r²SCAN gives orthorhombic niobium nitride (Nb29N50) (Amm2) a volume of 13 Å³ per atom.
r²SCAN gives a neutral N vacancy in CeZr2N4 (C2/m) (N-rich) a defect formation energy of 0.2 eV.
HSE06 (on a learned potential's structures, which DFT didn't relax again where its forces were small, with any size correction from that potential's own relaxations, and in HSE06's lattice) gives Ba3Hf2TaNbO12 (Cmme) (ion: Cu, by: interstitial, directions: 1) a migration barrier for interstitial Cu along the easiest path, by HSE06 of 4.02 eV.
a search for surface states (r2SCAN) predicts that triclinic BaMg3Ga2Ge2O10Cl2 (P-1) has a calculated part of the gap that surface states fill of 0.07 eV, a calculated reach of filled surface states into the gap of 0.07 eV and a calculated reach of empty surface states into the gap of 0.00 eV.
r²SCAN gives tetragonal intermetallic GaSn2Bi (I-42d) a net moment of 0.0 μB per atom.
r2SCAN+rVV10 gives orthorhombic zinc lead tin phosphide (Zn3PbSn2P6) (Fdd2) an energy of formation of -0.2 eV per atom.
r²SCAN gives a neutral O monovacancy in monoclinic InAl(BO3)2 (C2) (O-rich) a defect formation energy of 4.9 eV.
r2SCAN+D4 gives rhombohedral SbAs (R3m) a density of 6.30 g/cm³, an energy above competing phases of -8 meV/atom and a states at Fermi level of 0.09 per eV per atom. In the lab, SbAs (allemontite, R-3m) shows a density of 6 g/cm³.
r²SCAN predicts that rhombohedral Ti8Ga2C4Bi3 (R3) has a net moment of 0.0 μB per atom.
r²SCAN gives the (111) face of cubic iron cobalt antimonide (FeCoSb) (F-43m) a surface energy of 1.5 J/m².
r²SCAN predicts that the (101) surface of La3CAs (Pnma) has a work function of 2.8 eV.
r²SCAN predicts that monoclinic Sc5Th2Zr3C3N7 (Cm) has a bulk modulus of 175 GPa.